{"formula": "gas-phase dissociative ionization e⁻ + Pt(MeCp) → Pt⁺ + MeCp + 2 e⁻", "xc": "CCSD(T)//ωB97X-D3(BJ)", "remark": "not checked against measurements; a large triples correction", "thermochemical threshold energy at 0 K [eV]": 11.56}
{"formula": "the gas-phase dissociative ionization e⁻ + FeI(CO)3 → Fe(CO)3 + I⁺ + 2 e⁻", "xc": "CCSD(T)//ωB97X-D3(BJ)", "remark": "not checked against measurements; some of this molecule's thresholds have a large triples correction; includes a large, rough spin-orbit shift; a ground state's spin is unsure; spin-contaminated", "thermochemical threshold energy at 0 K [eV]": 12.80}
{"formula": "gas-phase dissociative electron attachment e⁻ + Ir(iPr-amd)(C2H4) → Ir(C2H4) + iPr-amd⁻", "case": "iPr-amd: N,N'-diisopropylacetamidinato", "xc": "r2SCAN-D4//ωB97X-D3(BJ)", "remark": "not checked against measurements", "thermochemical threshold energy at 0 K [eV]": 1.91}
{"formula": "the gas-phase dissociative ionization e⁻ + BMe2(NMe2) → BMe2 + NMe2⁺ (rearranged) + 2 e⁻", "xc": "r2SCAN-D4//ωB97X-D3(BJ)", "remark": "not checked against measurements", "thermochemical threshold energy at 0 K [eV]": 10.87}
{"formula": "the gas-phase dissociative electron attachment e⁻ + Nb(SiMe3)Cl4 → NbCl4⁻ + SiMe3", "xc": "ωB97M-V//ωB97X-D3(BJ)", "remark": "not checked against measurements", "thermochemical threshold energy at 0 K [eV]": -1.07}
{"formula": "gas-phase dissociative electron attachment e⁻ + Pt(CO)2(py) → Pt(CO)(py)⁻ + CO", "case": "py: pyridine", "xc": "ωB97M-V//ωB97X-D3(BJ)", "remark": "not checked against measurements", "thermochemical threshold energy at 0 K [eV]": -0.16}
{"formula": "gas-phase electron-impact loss of the hmds ligand as a rearranged cation from GaH2(hmds), leaving neutral GaH2 with 2 e⁻ in the final state", "case": "hmds: bis(trimethylsilyl)amido", "xc": "PBE0-D3(BJ)//ωB97X-D3(BJ)", "remark": "not checked against measurements", "thermochemical threshold energy at 0 K [eV]": 9.59}
{"formula": "reaction WOF4(AsH3)(g) + e⁻ → WF4(AsH3)(g) + O⁻(g)", "xc": "CCSD(T)//ωB97X-D3(BJ)", "remark": "not checked against measurements; some of this molecule's thresholds have a large triples correction", "thermochemical threshold energy at 0 K [eV]": 5.90}
{"formula": "gas-phase dissociative electron attachment e⁻ + NiCp(OH) → Ni(OH)⁻ + Cp", "xc": "CCSD(T)//ωB97X-D3(BJ)", "remark": "not checked against measurements; a ground state's spin is unsure", "thermochemical threshold energy at 0 K [eV]": 2.84}
{"formula": "the gas-phase dissociative ionization e⁻ + SnMe3(iPr) → SnMe2(iPr)⁺ + CH3 + 2 e⁻", "xc": "CCSD(T)//ωB97X-D3(BJ)", "remark": "not checked against measurements", "thermochemical threshold energy at 0 K [eV]": 9.25}
{"formula": "the gas-phase dissociative ionization e⁻ + MoCl2(NMe2) → MoCl2 + NMe2⁺ (rearranged) + 2 e⁻", "xc": "PBE0-D3(BJ)//ωB97X-D3(BJ)", "remark": "not checked against measurements", "thermochemical threshold energy at 0 K [eV]": 9.21}
{"formula": "gas-phase ion-pair formation e⁻ + Ti(NMe2)3(OSiH3) → Ti(NMe2)2(OSiH3)⁻ + NMe2⁺ (rearranged) + e⁻", "xc": "ωB97M-V//ωB97X-D3(BJ)", "remark": "not checked against measurements; a ground state's spin is unsure", "thermochemical threshold energy at 0 K [eV]": 8.69}
{"formula": "gas-phase dissociative ionization e⁻ + LaCl3(PMe3) → LaCl2(PMe3)⁺ + Cl + 2 e⁻", "xc": "ωB97M-V//ωB97X-D3(BJ)", "remark": "not checked against measurements", "thermochemical threshold energy at 0 K [eV]": 10.56}
{"formula": "the gas-phase dissociative ionization e⁻ + Hf(MeCp)(NMe2)3 → Hf(MeCp)(NMe2)2 + NMe2⁺ (rearranged) + 2 e⁻", "xc": "r2SCAN-D4//ωB97X-D3(BJ)", "remark": "not checked against measurements", "thermochemical threshold energy at 0 K [eV]": 9.64}
{"formula": "gas-phase dissociative electron attachment e⁻ + ScCl2(OtBu) → ScCl2 + OtBu⁻", "xc": "CCSD(T)//ωB97X-D3(BJ)", "remark": "not checked against measurements", "thermochemical threshold energy at 0 K [eV]": 3.80}
{"formula": "gas-phase dissociative ionization e⁻ + CoCp(PH3) → CoCp⁺ + PH3 + 2 e⁻", "xc": "CCSD(T)//ωB97X-D3(BJ)", "remark": "not checked against measurements; some of this molecule's thresholds have a large triples correction", "thermochemical threshold energy at 0 K [eV]": 8.46}
{"formula": "gas-phase dissociative electron attachment e⁻ + CuCp(NH3) → Cu(NH3)⁻ (as loosely held pieces) + Cp", "xc": "CCSD(T)//ωB97X-D3(BJ)", "remark": "not checked against measurements", "thermochemical threshold energy at 0 K [eV]": 2.75}
{"formula": "fragmentation of gaseous Sn(GeH3)Cl3 into SnCl3 and GeH3⁻ upon electron capture", "xc": "CCSD(T)//ωB97X-D3(BJ)", "remark": "not checked against measurements", "thermochemical threshold energy at 0 K [eV]": 1.10}
{"formula": "the gas-phase dissociative electron attachment e⁻ + LaCl2(NHtBu) → LaCl2 + NHtBu⁻", "xc": "r2SCAN-D4//ωB97X-D3(BJ)", "remark": "not checked against measurements", "thermochemical threshold energy at 0 K [eV]": 3.14}
{"formula": "the gas-phase dissociative electron attachment e⁻ + Ti(NMe2)3(OSiH3) → Ti(NMe2)2(OSiH3)⁻ + NMe2", "xc": "ωB97M-V//ωB97X-D3(BJ)", "remark": "not checked against measurements; a ground state's spin is unsure", "thermochemical threshold energy at 0 K [eV]": 2.94}
{"formula": "gas-phase DI process e⁻ + YCl3(C4H8O) → YCl2(C4H8O)⁺ + Cl + 2 e⁻", "case": "thf: tetrahydrofuran", "xc": "ωB97M-V//ωB97X-D3(BJ)", "remark": "not checked against measurements", "thermochemical threshold energy at 0 K [eV]": 10.93}
{"formula": "the gas-phase dissociative ionization e⁻ + Cr(CO)4(NH3) → Cr(CO)3(NH3)⁺ + CO + 2 e⁻", "xc": "r2SCAN-D4//ωB97X-D3(BJ)", "remark": "not checked against measurements; a ground state's spin is unsure", "thermochemical threshold energy at 0 K [eV]": 8.53}
{"formula": "electron-induced dipolar dissociation of gaseous NbCl5(C2H4) into Cl⁻ and NbCl4(C2H4)⁺", "xc": "B2GP-PLYP-D3(BJ)//ωB97X-D3(BJ)", "remark": "not checked against measurements", "thermochemical threshold energy at 0 K [eV]": 6.92}
{"formula": "gas-phase DEA to TiCl4(py) forming TiCl3(py)⁻ + Cl", "case": "py: pyridine", "xc": "B2GP-PLYP-D3(BJ)//ωB97X-D3(BJ)", "remark": "not checked against measurements", "thermochemical threshold energy at 0 K [eV]": 1.89}